Calculated properties

V_O near the a-Al2O3/a-InGa3Zn2O8 interface, 0.4 Å into the amorphous Al2O3 from interface 2, at a site bonded to 2 Al + 1 Ga + 1 In by HISS (remark: one site in one model; one charge is only metastable; a nearby site is lower; a lower state of another sort isn't counted; includes a wider rearrangement of the stack; not converged with the cell's size; a lower structure may be missing; the same calculation in HSE06 missed its lab check) -> (+2/0) charge transition level above the a-InGa3Zn2O8 VBM 4.44 eV
V_Ga–H complex near the a-HfO2/a-InGa3Zn2O8 interface, 3.0 Å into the amorphous InGa3Zn2O8 from interface 1 by hybrid DFT (HSE06) (remark: one site in one model; a metastable level; includes a wider rearrangement of the stack; this method missed its lab check) -> (-1/-2) charge transition level above the a-InGa3Zn2O8 VBM 1.24 eV